First-principles data

Q: What does DD-PBE0 on HSE06 geometries give for a Ta–C defect pair (Ta_Hf–C_O) in m-HfO2 (charge +2, spin 1/2, on the O site with 3 Hf at a mean 2.08 Å, about C1 symmetry, nucleus: O with 3 Hf at 2.05 to 2.10 Å, 2.8 Å from the atom with the most spin)?
A: The ¹⁷O A_iso is -8.14 MHz, the ¹⁷O anisotropic HFCC A_aniso (A∥ = A_iso + 2A_aniso) is -3.25 MHz, the quadrupolar coupling constant χ of oxygen-17 is -0.77 MHz and the ∫(ρ↑ − ρ↓) dV over the atom's Voronoi cell is 0.020 electrons.